AgCu3Rh2 (Pm, monoclinic); PBEsol; average nearest-neighbor distance at the 12-coordinate Rh site: 2.659 Å